First-principles data

Within OFR2, La₂PtGa (space group Amm2, #38) is found to have an atomic volume of 25.6 Å3/atom.
ordered MgSe₀.₅Te₀.₅ (space group P4/mmm, #123) was studied in LAK, where its atomic volume equals 24.1 Å3/atom.